First-principles data

Within DFT (r2SCAN), NiCoHfMg in F-43m is found to have a mean Bader charge on magnesium atoms of 1.57 e, a mean Bader charge on hafnium atoms of 1.33 e, a mean Bader charge on cobalt atoms of -1.33 e and a mean Bader charge on nickel atoms of -1.57 e.